zinc-blende silicon carbide, Mg_{Si}, 3C polytype, charge -1, spin 1/2, about C3v symmetry, nucleus: Si with 4 C at 1.88 to 1.89 Å, 4.59 Å from the atom with the most spin, mean of 3 alike by PBEsol on HSE06 geometries (remark: the isotropic part lacks core polarization) => isotropic ²⁹Si hyperfine coupling a -1.73 MHz, axial ²⁹Si hyperfine coupling b (A∥ = a + 2b) -1.19 MHz
silicon (Si), As_{Si}-Se_{Si} pair, charge 0, spin 1/2, about C3v symmetry, nucleus: Si with 3 Si at 2.33 to 2.34 Å and 1 Se at 2.41 Å, with the most spin, mean of 3 alike by DD-PBE0 on HSE06 geometries (remark: probably depends on the cell's size; the isotropic part lacks core polarization) => isotropic ²⁹Si hyperfine coupling a -22.2 MHz, axial ²⁹Si hyperfine coupling b (A∥ = a + 2b) -10.9 MHz